orthorhombic ZnSnN2 [Pna21] was studied in G0W0@r2SCAN, before the exciton, where its calculated QP gap Eg (G₀W₀, no e–h interaction) equals 1.26 eV.

The (102) surface of Mg2CdZnSe4 [I-42m] was studied in r2SCAN+rVV10, where its E_surf equals 0.57 J/m^2.

NdSb3Te6 [P21/m] was studied in HSE06+D3, where its theoretical density equals 6.76 g/cm3 and its energy relative to competing phases equals 44 meV/atom.

Within r²SCAN, Zr₅Al₂C₃ [R3̄m] is found to have a ΔEf of -0.81 eV atom⁻¹.

CsAgTe₃ [C2/c] was studied in phonons at Γ and the response to a field (r2SCAN+rVV10), where its zero-frequency dielectric constant ε(0) given to AMSET equals 14.6 and its effective polar optical phonon energy ħω_po equals 9 meV.

Within PBEsol, LaIrAs [I4₁md] is found to have a theoretical density of 10.43 g/cm3, an energy relative to competing phases of 18 meV/atom and a density of states at the Fermi level of 0.56 per eV per atom.

CuInSnSe₄ [I4̄] was studied in DD-r2SCANH with spin-orbit coupling, where its calculated band gap equals 1.17 eV. In experiments on CuInSnSe4 (tetragonal), the band gap is 0.71 eV.

the Cu₂SiSe₃ (133̄) surface [Cc] was studied in r²SCAN (remark: may be polar), where its E_surf equals 0.36 J/m^2.

Y2CdGe2 [P4/mbm] was studied in r2SCAN with the coupling to phonons, where its linear specific heat coefficient at the r2SCAN level equals 4.13 mJ/(mol K²).

Within r2SCAN+rVV10, the CaLa₂Se₄ (100) surface [I4̄2d] is found to have an E_surf of 0.76 J/m^2.

Fe₈Pt [I4/mmm] was studied in r²SCAN, where its theoretical density equals 9.67 g/cm3, its energy relative to competing phases equals 11 meV/atom, its atomization energy per atom equals 4.89 eV atom⁻¹ and its density of states at the Fermi level equals 0.45 per eV per atom.

Within r2SCAN+rVV10, Ba₈AgGa₂ [C2/m] (remark: the magnetic order is undecided) is found to have a maximum magnetic moment on an individual atom of 0.12 μ_B, a saturation magnetisation μ_0M_s of 0.08 T and an abs(P(EF)) of 13 %.

Within r²SCAN, Y₆TeO₁₂ [R3̄] is found to have a theoretical density of 5.49 g/cm3, an energy relative to competing phases of -42 meV/atom and an atomization energy per atom of 6.62 eV atom⁻¹.

Within r2SCAN+rVV10, In₂Te₂Se [Cc] is found to have a lattice contribution to the thermal conductivity at 300 K, maximized over direction (Boltzmann equation, r2SCAN functional) of 2.22 W m-1 K-1.

cobalt metaphosphate (CoP₂O₆) [C2/c] was studied in HSE06, on the structure from r2SCAN+U, of the electrons alone, at long wavelengths, where its HSE06 refractive index equals 1.634 and its HSE06 birefringence equals 0.019.

Ni2TiIn [Fm-3m] was studied in revTPSS, where its magnetization M equals 0.00 μB per atom.